Calculated properties

An Al dopant on a Ga site (Al_Ga) (4-fold site) in SnGa4O8 (C2/m) (1 of 8 replaced) was studied in optB88-vdW, where its calculated widest gap in the density of states around EF equals 1.939 eV and its calculated E_LUMO − E_HOMO equals 1.939 eV. Within PBE+rVV10L+U, MnS (R-3m) is found to have a calculated widest gap in the density of states around EF of 2.296 eV and a calculated E_LUMO − E_HOMO of 2.296 eV. Within LDA, a Ga dopant on a Si site (Ga_Si) in GeSiN2O (Cm) (dopant: Ga, 25%) (remark: doubtful: the run may have ended in a false, metastable or unconverged electronic or spin state) is found to have a calculated widest gap in the density of states around EF of 3.084 eV. A Mg dopant on a Ga site (Mg_Ga) in AlGa2P3 (I-4m2) (dopant: Mg, 25%) was studied in PBE, where its calculated widest gap in the density of states around EF equals 1.569 eV and its calculated E_LUMO − E_HOMO equals 0.000 eV.